crystal	symmetry	case	theory	remark	result
CaLa₂HfO₆	P-6m2	-	LDA	doubtful: the gap is so narrow that the bands may be inverted	directionally averaged hole effective mass (harmonic mean) 7.348 mₑ
PbMn₂F₆	P-31m	at the lattice parameters of PbCo₂F₆	PBEsol	doubtful	directionally averaged hole effective mass (harmonic mean) 2.780 mₑ
InSH	Pm	+1% uniaxial strain along [001]	r2SCAN+D4	-	directionally averaged hole effective mass (harmonic mean) 2.570 mₑ
C₁₀H₁₀Au₂Cl₂N₂S₂	P-1	-	r2SCAN+D3(BJ)	doubtful	directionally averaged hole effective mass (harmonic mean) 5.410 mₑ
monoclinic benzene (C₆H₆)	P2₁/c	-	mTASK	doubtful	directionally averaged hole effective mass (harmonic mean) 3.526 mₑ
CClN	Pmmn	-	mBEEF	doubtful	directionally averaged hole effective mass (harmonic mean) 4.409 mₑ
ordered In₀.₅Al₀.₅Sb	R3m	ε_biax = -1% in the (0001) plane	r2SCAN	-	directionally averaged hole effective mass (harmonic mean) 0.129 mₑ; strain-induced change in total energy 2.172 meV/atom; mean in-plane stress (negative in compression) -1.102 GPa
HgSnSe	R3m	-	MVS	-	directionally averaged hole effective mass (harmonic mean) 0.576 mₑ
Ni₂Se₃	Cmcm	-	r2SCAN+rVV10	doubtful	directionally averaged hole effective mass (harmonic mean) 2.619 mₑ
BaZrV₂O₈	P-3m1	-	BLYP	doubtful	directionally averaged hole effective mass (harmonic mean) 2.153 mₑ
MgCd₃Zn₂S₆	P3m1	ε_biax = -2% in the (11-20) plane	PBEsol	-	directionally averaged hole effective mass (harmonic mean) 0.497 mₑ; strain-induced change in total energy 5.464 meV/atom; mean in-plane stress (negative in compression) -1.780 GPa
ordered ZnS₀.₂₅Se₀.₇₅	Amm2	[010] axis strained uniaxially by -1.5%	PBEsol	-	directionally averaged hole effective mass (harmonic mean) 0.269 mₑ; strain-induced change in total energy 1.364 meV/atom; uniaxial stress (tension positive) -1.268 GPa
ordered Mg₀.₅Zn₀.₅S	Pmc2₁	-3.6% axial strain along [010] at fixed cross-section	PBEsol	-	directionally averaged hole effective mass (harmonic mean) 0.603 mₑ; strain-induced change in total energy 9.183 meV/atom; uniaxial stress (tension positive) -3.792 GPa
InGaS3	Cmc21	-	r2SCAN+D3(BJ)	-	directionally averaged hole effective mass (harmonic mean) 0.805 mₑ
HfZrS4	P-3m1	-	r2SCAN+D3(BJ)	doubtful	directionally averaged hole effective mass (harmonic mean) 0.791 mₑ
NaHSe (sodium hydrogen selenide)	P2₁/m	-	HISS	doubtful	directionally averaged hole effective mass (harmonic mean) 0.697 mₑ